Simulation summary

1. cubic ScZrMn4 in F-43m, #216: r²SCAN shortest Mn–Mn distance 2.59 angstrom, Sc–Mn nearest-neighbor distance 3.04 angstrom, Zr–Mn nearest-neighbor distance 3.04 angstrom
2. orthorhombic Ti6Fe5Cu in Immm, #71: r²SCAN Ti–Fe nearest-neighbor distance 2.57 angstrom, Ti–Cu nearest-neighbor distance 2.63 angstrom
3. orthorhombic Ti2AgGa3 in Imm2, #44: r²SCAN shortest Ga–Ga distance 2.48 angstrom, Ag–Ga nearest-neighbor distance 2.50 angstrom, Ti–Ga nearest-neighbor distance 2.87 angstrom
4. cubic Ca2ZnAl in Fm-3m, #225: r²SCAN Ca–Al nearest-neighbor distance 3.20 angstrom, Ca–Zn nearest-neighbor distance 3.20 angstrom
5. cubic Rb2SrMnBr6 in Fm-3m, #225: r²SCAN+U+rVV10 Mn–Br nearest-neighbor distance 2.66 angstrom, Sr–Br nearest-neighbor distance 2.94 angstrom, Rb–Br nearest-neighbor distance 3.96 angstrom
6. Ti2SbS6 in C2/m: r²SCAN+rVV10 Ti–S nearest-neighbor distance 2.37 angstrom, Sb–S nearest-neighbor distance 2.55 angstrom
7. CrTi3Sb2(PO4)6 in P1: r²SCAN+U P–O nearest-neighbor distance 1.49 angstrom, Cr–O nearest-neighbor distance 1.88 angstrom, Ti–O nearest-neighbor distance 1.90 angstrom, Sb–O nearest-neighbor distance 2.06 angstrom
8. LaCu4In in F-43m: r²SCAN shortest Cu–Cu distance 2.57 angstrom, Cu–In nearest-neighbor distance 3.05 angstrom, La–Cu nearest-neighbor distance 3.06 angstrom
9. Tl2CuPSe4 in I-4: r²SCAN+rVV10 P–Se nearest-neighbor distance 2.25 angstrom, Cu–Se nearest-neighbor distance 2.39 angstrom, Tl–Se nearest-neighbor distance 3.20 angstrom
10. CsLiI2 in Cmc21: r²SCAN+rVV10 Li–I nearest-neighbor distance 2.72 angstrom, Cs–I nearest-neighbor distance 3.86 angstrom
11. tetragonal BaEu in P4/nmm, #129: r²SCAN shortest Eu–Eu distance 3.76 angstrom, shortest Ba–Ba distance 4.22 angstrom
12. triclinic C16H12F16I2N2 in P-1, #2: r²SCAN+rVV10 C–H nearest-neighbor distance 1.09 angstrom, C–N nearest-neighbor distance 1.15 angstrom, C–F nearest-neighbor distance 1.34 angstrom, C–I nearest-neighbor distance 2.17 angstrom